DFT results

PBE run on Mo3SeS5, Br replacing S (site 1 of 3) in a sheet, with 5% bromine (remark: doubtful) finished: work function φ = 3.94 eV